ωB97M-V//PBE0-D3(BJ) gives gaseous MnCp(C2Me2)(CO)2 (C2Me2: 2-butyne) a multiplicity (2S + 1) of the ground state of 1.